{"compound": "bimolecular gas-phase exchange TiF4 + SiH(CH3)3 → TiHF3 + SiF(CH3)3", "method": "ωB97M-V//ωB97X-D3(BJ)", "remark": "not checked against measurements", "molar reaction enthalpy ΔrH at T = 298 K [kJ/mol]": 34.5, "reaction Gibbs energy ΔrG at 100 °C and 1 bar [kJ/mol]": 29.4, "reaction Gibbs energy ΔrG at 200 °C and 1 bar [kJ/mol]": 28.1, "reaction Gibbs energy ΔrG at 300 °C and 1 bar [kJ/mol]": 26.6, "reaction Gibbs energy ΔrG at 400 °C and 1 bar [kJ/mol]": 25.2}